formula & system & functional & remark & result \\
\hline
a-InGaO (In:Ga = 1:1) & O vacancy (charge +1; the missing O was bonded to 3 Ga; nearest metals Ga at 1.8 Å, Ga at 2.5 Å, Ga at 2.7 Å, In at 3.0 Å and Ga at 3.3 Å) & LAK on r2SCAN geometries & not checked against measurements; a learned potential made the glass; it may ionize in a larger cell; this form is never the stable one in HSE06 & standard deviation of the complete electron paramagnetic resonance line shape from hyperfine coupling to indium, gallium and hydrogen nuclei 99.6 mT; square root of the second central moment of the full EPR spectrum due to In, Ga and H hyperfine interactions without the nucleus contributing most 31.5 mT; normalized participation ratio of the spin density (~180-atom cell) 0.036 \\
low-density amorphous structure of InGaZnO$_{4}$ at 5.53 grams per cubic centimetre & O vacancy (charge +1; the missing O was bonded to 2 In and 1 Ga; nearest metals In at 2.0 Å, In at 2.2 Å, Ga at 2.8 Å, Zn at 3.8 Å and Zn at 4.0 Å) & DFT-r2SCAN & not checked against measurements; a learned potential made the glass; this form is never the stable one in HSE06 & standard deviation of the complete electron paramagnetic resonance line shape from hyperfine coupling to indium, gallium and hydrogen nuclei 372.8 mT; square root of the second central moment of the full EPR spectrum due to In, Ga and H hyperfine interactions without the nucleus contributing most 67.2 mT; normalized participation ratio of the spin density (~170-atom cell) 0.042 \\
amorphous In-Ga-Zn oxide (In:Ga:Zn = 2:1:3) & O vacancy (charge +1; the missing O was bonded to 1 Ga and 2 Zn; nearest metals Ga at 1.7 Å, Zn at 2.0 Å, Zn at 2.1 Å, Zn at 3.0 Å and Ga at 3.5 Å) & HSE06 on r2SCAN geometries & not checked against measurements; a learned potential made the glass; this form is never the stable one in HSE06 & standard deviation of the complete electron paramagnetic resonance line shape from hyperfine coupling to indium, gallium and hydrogen nuclei 82.3 mT; square root of the second central moment of the full EPR spectrum due to In, Ga and H hyperfine interactions without the nucleus contributing most 11.2 mT; normalized participation ratio of the spin density (~160-atom cell) 0.033 \\
a-InZnO (In:Zn = 2:1) & O vacancy (charge +1; the missing O was bonded to 1 In and 3 Zn; nearest metals Zn at 1.9 Å, Zn at 2.4 Å, In at 2.4 Å, Zn at 2.5 Å and In at 3.3 Å) & LAK on r2SCAN geometries & not checked against measurements; a learned potential made the glass; this form is never the stable one in HSE06 & standard deviation of the complete electron paramagnetic resonance line shape from hyperfine coupling to indium, gallium and hydrogen nuclei 422.4 mT; square root of the second central moment of the full EPR spectrum due to In, Ga and H hyperfine interactions without the nucleus contributing most 8.3 mT; normalized participation ratio of the spin density (~170-atom cell) 0.038 \\
a-GaZnO (Ga:Zn = 1:1) & O vacancy (charge +1; the missing O was bonded to 2 Ga and 1 Zn; nearest metals Ga at 1.7 Å, Ga at 2.9 Å, Zn at 3.0 Å, Ga at 3.0 Å and Ga at 3.7 Å) & DFT-r2SCAN & not checked against measurements; a learned potential made the glass; this form is never the stable one in HSE06 & standard deviation of the complete electron paramagnetic resonance line shape from hyperfine coupling to indium, gallium and hydrogen nuclei 139.7 mT; square root of the second central moment of the full EPR spectrum due to In, Ga and H hyperfine interactions without the nucleus contributing most 3.9 mT; normalized participation ratio of the spin density (~160-atom cell) 0.019 \\
a-Ga$_{2}$O$_{3}$ & O vacancy (charge +1; the missing O was bonded to 4 Ga; nearest metals Ga at 1.7 Å, Ga at 2.1 Å, Ga at 2.2 Å, Ga at 2.3 Å and Ga at 3.3 Å) & HSE06 on r2SCAN geometries & not checked against measurements; a learned potential made the glass; this form is never the stable one in HSE06 & standard deviation of the complete electron paramagnetic resonance line shape from hyperfine coupling to indium, gallium and hydrogen nuclei 107.3 mT; square root of the second central moment of the full EPR spectrum due to In, Ga and H hyperfine interactions without the nucleus contributing most 7.3 mT; normalized participation ratio of the spin density (~180-atom cell) 0.027 \\
non-crystalline In–Ga–Zn oxide with [In]:[Ga]:[Zn] = 4:1:1 & interstitial H (charge 0; as H on metal; nearest metals Zn at 1.8 Å, Zn at 2.3 Å, Zn at 2.3 Å, Ga at 2.3 Å and Ga at 2.5 Å) & LAK on r2SCAN geometries & not checked against measurements; a learned potential made the glass; the structure isn't a minimum in HSE06; this form is never the stable one in HSE06 & standard deviation of the complete electron paramagnetic resonance line shape from hyperfine coupling to indium, gallium and hydrogen nuclei 16.7 mT; square root of the second central moment of the full EPR spectrum due to In, Ga and H hyperfine interactions without the nucleus contributing most 3.5 mT; normalized participation ratio of the spin density (~170-atom cell) 0.033 \\
amorphous In-Ga-Zn oxide (In:Ga:Zn = 2:1:2) & O vacancy holding two H (charge +1; as two H on metals; the missing O was bonded to 3 In and 1 Zn; nearest metals In at 2.0 Å, Zn at 2.1 Å, In at 2.3 Å, In at 2.5 Å and Zn at 3.6 Å) & DFT-r2SCAN & not checked against measurements; a learned potential made the glass; the structure isn't a minimum in HSE06; this form is never the stable one in HSE06 & standard deviation of the complete electron paramagnetic resonance line shape from hyperfine coupling to indium, gallium and hydrogen nuclei 28.6 mT; square root of the second central moment of the full EPR spectrum due to In, Ga and H hyperfine interactions without the nucleus contributing most 17.2 mT; normalized participation ratio of the spin density (~160-atom cell) 0.051 \\
a-InGaO (In:Ga = 1:2) & O vacancy (charge +1; the missing O was bonded to 2 In and 1 Ga; nearest metals Ga at 1.7 Å, In at 2.0 Å, In at 2.3 Å, Ga at 3.4 Å and Ga at 3.4 Å) & DFT-r2SCAN & not checked against measurements; a learned potential made the glass; this form is never the stable one in HSE06 & standard deviation of the complete electron paramagnetic resonance line shape from hyperfine coupling to indium, gallium and hydrogen nuclei 144.0 mT; square root of the second central moment of the full EPR spectrum due to In, Ga and H hyperfine interactions without the nucleus contributing most 55.6 mT; normalized participation ratio of the spin density (~180-atom cell) 0.049 \\
non-crystalline In–Ga–Zn oxide with [In]:[Ga]:[Zn] = 10:1:1 & O vacancy (charge +1) & LAK on r2SCAN geometries & not checked against measurements; a learned potential made the glass; such forms are almost never the stable ones; some sites may ionize in a larger cell; some sites ionize in HSE06 & total In, Ga and H hyperfine broadening of the ESR signal (1σ), average of 9 sites 222.4 mT; minimum standard deviation of the full EPR spectrum due to In, Ga and H hyperfine coupling among 9 sites 43.4 mT; total In, Ga and H hyperfine broadening of the ESR signal (1σ), highest of 9 sites 484.1 mT; site-to-site variability (1σ) of the overall EPR envelope width, taken as a standard deviation, from In, Ga and H hyperfine structure (9 sites) 150.8 mT \\
non-crystalline In–Ga–Zn oxide with [In]:[Ga]:[Zn] = 1:1:2 & O vacancy (charge +1; the missing O was bonded to 3 In and 1 Zn; nearest metals Zn at 1.9 Å, In at 2.1 Å, In at 2.4 Å, In at 2.7 Å and Zn at 3.6 Å) & LAK on r2SCAN geometries & not checked against measurements; a learned potential made the glass; it may ionize in a larger cell; this form is never the stable one in HSE06 & standard deviation of the complete electron paramagnetic resonance line shape from hyperfine coupling to indium, gallium and hydrogen nuclei 381.7 mT; square root of the second central moment of the full EPR spectrum due to In, Ga and H hyperfine interactions without the nucleus contributing most 28.6 mT; normalized participation ratio of the spin density (~160-atom cell) 0.055 \\
non-crystalline In–Ga–Zn oxide with [In]:[Ga]:[Zn] = 1:3:2 & O vacancy (charge +1; the missing O was bonded to 1 In, 1 Ga and 1 Zn; nearest metals Ga at 1.7 Å, Zn at 2.0 Å, In at 2.5 Å, Ga at 3.1 Å and In at 3.5 Å) & HSE06 on r2SCAN geometries & not checked against measurements; a learned potential made the glass; this form is never the stable one in HSE06 & standard deviation of the complete electron paramagnetic resonance line shape from hyperfine coupling to indium, gallium and hydrogen nuclei 61.5 mT; square root of the second central moment of the full EPR spectrum due to In, Ga and H hyperfine interactions without the nucleus contributing most 5.0 mT; normalized participation ratio of the spin density (~170-atom cell) 0.038 \\
a-GaZnO (Ga:Zn = 1:2) & O vacancy (charge +1; the missing O was bonded to 3 Ga; nearest metals Ga at 1.6 Å, Ga at 1.9 Å, Ga at 2.4 Å, Zn at 3.5 Å and Zn at 3.7 Å) & LAK on r2SCAN geometries & not checked against measurements; a learned potential made the glass; this form is never the stable one in HSE06 & standard deviation of the complete electron paramagnetic resonance line shape from hyperfine coupling to indium, gallium and hydrogen nuclei 48.5 mT; square root of the second central moment of the full EPR spectrum due to In, Ga and H hyperfine interactions without the nucleus contributing most 33.5 mT; normalized participation ratio of the spin density (~160-atom cell) 0.057 \\
non-crystalline In–Ga–Zn oxide with [In]:[Ga]:[Zn] = 3:2:1 & O vacancy holding one H (charge 0; as H on metal; the missing O was bonded to 1 Ga and 3 Zn; nearest metals Zn at 1.7 Å, Ga at 1.8 Å, Zn at 2.0 Å, In at 3.2 Å and Ga at 3.5 Å) & HSE06 on r2SCAN geometries & not checked against measurements; a learned potential made the glass; this form is never the stable one in HSE06 & standard deviation of the complete electron paramagnetic resonance line shape from hyperfine coupling to indium, gallium and hydrogen nuclei 68.2 mT; square root of the second central moment of the full EPR spectrum due to In, Ga and H hyperfine interactions without the nucleus contributing most 6.4 mT; normalized participation ratio of the spin density (~170-atom cell) 0.037 \\